First-principles data

DFT-LDA run on K2CuPbN6O12 (Fmmm), neutral Cu interstitial, 44-atom cell, from the pure elements (remark: doubtful: it includes the strain energy of another functional's geometry) finished: defect formation enthalpy ΔHf = 1.0 eV
HSE06 hybrid DFT run on GdFe₂B₂ (gadolinium iron boride) (No. 139), (1 0 0) surface, 3.6 Å film finished: workfunction = 2.8 eV
HSE06 hybrid DFT run on Y₂Cr₂C₃ (yttrium chromium carbide) (No. 12) (remark: doubtful: it includes the strain energy of another functional's geometry) finished: formation enthalpy = -0.1 eV/atom
PBEsol+D3 run on Mg₃CdS₄ (magnesium cadmium sulfide) (No. 215), Hg_Cd, 1 in 8 (remark: doubtful: it includes the strain energy of another functional's geometry) finished: substitution energy E_sub = 0.7 eV
PET-MAD-S 1.6 (machine-learned potential) run on potassium polonide (K₂Po) (No. 225), (1 1 1) surface, 14.3 Å film finished: γ_surf = 0.2 J m-2
OFR2 run on La-Ir-Al compound LaIrAl₆ (No. 123) finished: average DOS within approximately ±0.4 eV of the Fermi level = 0.328 states/eV per atom
HSE06 hybrid DFT run on In2Ga3P2Sb3 (Cm), (010) surface, 6.4 Å film finished: calculated minimum direct energy gap = 1.138 eV
r2SCAN meta-GGA run on Rh4Pd (Immm), (001) surface, 6.7 Å film finished: workfunction = 4.6 eV
DFT-LDA run on dimanganese arsenide (Mn₂As) (No. 216), (1 1 0) surface, 5.8 Å film (remark: doubtful) finished: workfunction = 4.7 eV
r2SCAN+rVV10 run on cobalt pyrovanadate (Co₂V₂O₇) (No. 12) finished: net magnetic moment μ = 0.5 μB per atom
r2SCAN meta-GGA run on ZnNbF₆ (zinc niobium fluoride) (No. 149), (11-20) surface, 10.0 Å film finished: γ_surf = 0.8 J m-2
r2SCAN meta-GGA run on Co-Ni-Cu-Al compound Co₂NiCuAl₄ (No. 123), V_Al×, 32-atom cell finished: average DOS within approximately ±0.4 eV of the Fermi level = 0.347 states/eV per atom, spin polarisation near the Fermi level = -5.61 %, total spin moment per cell = 7.442 μB, largest atomic spin magnetic moment = 0.971 μB